DFT results

At the RPBE//r2SCAN+rVV10 level, the reaction Si* + 2 Zn(CH3)2(g) → [2 Zn in Si's place]* + Si(CH3)4(g) at a top Si atom (originally bonded to 4 O) on amorphous SiO2 containing 1.4 free OH per nm² (in-plane supercell area: 1.45 nm2) (remark: not checked against measurements; another Si also takes a fifth neighbour, which the equation doesn't show; one patch of a glass that a learned potential made; the site is in a strained three-membered ring; the surface is metastable, as it has a lower form) shows an energy change of the conversion reaction of 0.95 eV.
At the r2SCAN+rVV10 level, the reaction Ge* + TiCl4(g) → [1 Ti in Ge's place]* + GeCl4(g) at a top Ge atom (originally bonded to 5 O) on clean rutile GeO2(110) surface (in-plane supercell area: 1.43 nm2) (remark: not checked against measurements; sensitive to the slab's thickness) shows an energy change of the conversion reaction of -0.57 eV.
According to HSE06-D3(BJ)//r2SCAN+rVV10, the reaction Mn* + NbF5(g) → [1 Nb in Mn's place, with 3 F adsorbed]* + MnF2(g) at a top Mn atom (originally bonded to 5 O) on adsorbate-free MnO(100) (in-plane supercell area: 1.35 nm2) (remark: not checked against measurements) has an energy change of the conversion reaction of -0.25 eV.
According to r2SCAN+rVV10, the reaction Al* + In(CH3)3(g) → [1 In in Al's place]* + Al(CH3)3(g) at a top Al atom (originally bonded to 3 O) on clean α-Al2O3(0001) (in-plane supercell area: 1.37 nm2) (remark: not checked against measurements) has an energy change of the conversion reaction of 3.12 eV.
According to r2SCAN+rVV10, the reaction Y* + GeCl4(g) → [1 Ge in Y's place, with 1 Cl adsorbed]* + YCl3(g) at a top Y atom (originally bonded to 5 O) on clean Y2O3(111) surface of the bixbyite phase (in-plane supercell area: 1.94 nm2) (remark: not checked against measurements) has an energy change of the conversion reaction of -0.68 eV.
According to RPBE//r2SCAN+rVV10, the reaction Ti* + SiBr4(g) → [1 Si in Ti's place]* + TiBr4(g) at a top Ti atom (originally bonded to 5 O) on bare anatase TiO2(101) (1.55 nm² cell) (remark: not checked against measurements) has an energy change of the conversion reaction of -0.32 eV.
According to ωB97M-V//r2SCAN+rVV10, the reaction Sc* + NbCl5(g) → [1 Nb in Sc's place, with 2 Cl adsorbed]* + ScCl3(g) at a top Sc atom (originally bonded to 5 O) on clean Sc2O3(111) surface of the bixbyite phase (in-plane supercell area: 1.67 nm2) (remark: not checked against measurements) has an energy change of the conversion reaction of -3.75 eV.